Simulation summary

Cs4LiAlO4 (#82) by PBE → calculated band gap 1.23 eV
Th(NH2)N (P21) by HSE06 → calculated band gap 3.66 eV
HfSn2S6 (#162) by HSE06 → calculated band gap 1.54 eV
Na2TiTeO6 (#163) by HSE06 → calculated band gap 4.05 eV
β-AgVO3 (Cm) by HSE06 → calculated band gap 2.74 eV
antifluorite Na2O by PBEsol → calculated band gap 1.97 eV
K2ZnF4 (#139) by HSE06 → calculated band gap 6.80 eV
Li2HfO3 (#15) by DD-r²SCANH with spin-orbit coupling → calculated band gap 7.31 eV
tetragonal BaCN2 by r²SCAN → calculated band gap 3.05 eV
Ca3PBr3 (Pm-3m) by r²SCAN → calculated band gap 2.00 eV
SrSiO3 (#221) by HSE06 → calculated band gap 4.73 eV
La2TeI2 (#166) by rev-vdW-DF2 → calculated band gap 0.00 eV
Pd2In3 (#164) by r²SCAN → calculated band gap 0.00 eV
La16Cu15HgO15S16F (I-4) by HSE06 → calculated band gap 1.98 eV
Mg2Ir5B2Sb (#127) by PBEsol → calculated band gap 0.00 eV
RbOH (#62) by HSE06 → calculated band gap 5.03 eV
Er2(C2O4)(HPO3)2·4H2O (#2) by HSE06 (remark: 4f levels left out) → calculated band gap 5.62 eV
ThSiO4 (I41/amd) by HSE06 → calculated band gap 6.92 eV
KLiZnO2 (C2/m) by DD-r²SCANH with spin-orbit coupling → calculated band gap 5.59 eV
LaIrGe2 (Immm) by PBEsol → calculated band gap 0.00 eV
Dy3Cu4Ge4 (#71) by r²SCAN (remark: 4f levels left out) → calculated band gap 0.00 eV
NbOBr2 (#5) by HSE06 → calculated band gap 1.81 eV
ScRhAs (#189) by PBE → calculated band gap 0.00 eV
MgSn2O5 (Cmcm) by r²SCAN+rVV10 → calculated band gap 2.63 eV